Simulation summary

r2SCAN shifted to the HSE06 gap gives indium metaphosphate in Cc a refractive index at long wavelengths of 1.58, an electronic permittivity of 2.50, a refractive index at 589 nm of 1.59, a birefringence at long wavelengths of 0.011, a birefringence at 589 nm of 0.012 and a Abbe number of 77.

r2SCAN shifted to the HSE06 gap predicts that CsBaNp₂O₇ in P4/mmm has a refractive index at long wavelengths of 2.11, an electronic permittivity of 4.43, a refractive index at 589 nm of 2.37, a birefringence at long wavelengths of 0.116, a birefringence at 589 nm of 0.392 and an onset of direct absorption at 1 per μm of 2.34 eV.

r2SCAN shifted to the HSE06 gap + spin-orbit coupling predicts that CsPbBiCl₆ in P312 has a refractive index at long wavelengths of 1.87, an electronic permittivity of 3.48, a refractive index at 589 nm of 1.94, a birefringence at long wavelengths of 0.020, a birefringence at 589 nm of 0.025 and a Abbe number of 15.

r2SCAN+rVV10 shifted to the HSE06 gap gives BaAl4Te7 in Pmn21 a refractive index at long wavelengths of 2.66, an electronic permittivity of 7.07, a refractive index at 589 nm of 2.92, a birefringence at long wavelengths of 0.082, a birefringence at 589 nm of 0.123 and an onset of direct absorption at 1 per μm of 2.63 eV.

r2SCAN shifted to the HSE06 gap predicts that SrScCmO₄ in Cmc2₁ has a refractive index at long wavelengths of 2.02, an electronic permittivity of 4.09, a refractive index at 589 nm of 2.06, a birefringence at long wavelengths of 0.051, a birefringence at 589 nm of 0.052 and a Abbe number of 35.

r2SCAN shifted to the HSE06 gap predicts that ScTiRuO₆ in P3̄1c has a refractive index at long wavelengths of 2.50, an electronic permittivity of 6.27, a refractive index at 589 nm of 2.74, a birefringence at long wavelengths of 0.203, a birefringence at 589 nm of 0.260 and an onset of direct absorption at 1 per μm of 2.54 eV.

r2SCAN+rVV10 shifted to the HSE06 gap gives BaSn₄Te₅ in Immm a refractive index at long wavelengths of 4.93, an electronic permittivity of 24.3, a refractive index at 589 nm of 4.19, a birefringence at long wavelengths of 0.623, a birefringence at 589 nm of 0.713 and an onset of direct absorption at 1 per μm of 0.86 eV.

r2SCAN+rVV10 shifted to the HSE06 gap gives RbKCl2 in R-3m a refractive index at long wavelengths of 1.55, an electronic permittivity of 2.39, a refractive index at 589 nm of 1.56, a birefringence at long wavelengths of 0.001, a birefringence at 589 nm of 0.001 and a Abbe number of 51.